DFT results

1. diamond cubic Si in #227, (Te_Si + Ge_Si) complex, charge +1, spin 1/2, about C3v symmetry, nucleus: Si with 4 Si at 2.35 to 2.36 Å, 3.61 Å from the atom with the most spin, mean of 3 alike: HSE06 (remark: probably depends on the cell's size; sensitive to the k-mesh; the isotropic part lacks core polarization) weakest principal silicon-29 hyperfine coupling -4.94 MHz, ²⁹Si hyperfine parameter A_2 (principal values ordered by magnitude) -5.51 MHz, ²⁹Si A-tensor eigenvalue of greatest magnitude -6.01 MHz
2. 4H-SiC, (Si_C + O_C) complex, 4H polytype, charge +1, spin 1/2, on the hexagonal site of C and the quasi-cubic site of C, about Cs symmetry, nucleus: Si with 3 C at 1.87 Å, with the most spin: HSE06 (remark: this charge is never the stable one; the isotropic part lacks core polarization) weakest principal silicon-29 hyperfine coupling -325 MHz, ²⁹Si hyperfine parameter A_2 (principal values ordered by magnitude) -325 MHz, ²⁹Si A-tensor eigenvalue of greatest magnitude -519 MHz
3. α-quartz SiO2, (Zr_Si + Zr_Si) complex, charge -1, spin 1/2, about C1 symmetry, nucleus: Si with 4 O at 1.58 to 1.63 Å, 5.15 Å from the atom with the most spin: HSE06 (remark: a lower, rearranged state exists; the isotropic part lacks core polarization) weakest principal silicon-29 hyperfine coupling -8.78 MHz, ²⁹Si hyperfine parameter A_2 (principal values ordered by magnitude) -8.92 MHz, ²⁹Si A-tensor eigenvalue of greatest magnitude -11.2 MHz
4. beta-Si3N4, (Si_N + B_Si) complex, charge +1, spin 1/2, on the N site with 3 Si at a mean 1.73 Å, about C1 symmetry, nucleus: Si with 1 N at 1.94 Å, 1 B at 2.17 Å and 2 Si at 2.21 Å, part of the defect and with the most spin: HSE06 (remark: the isotropic part lacks core polarization) weakest principal silicon-29 hyperfine coupling -201 MHz, ²⁹Si hyperfine parameter A_2 (principal values ordered by magnitude) -203 MHz, ²⁹Si A-tensor eigenvalue of greatest magnitude -384 MHz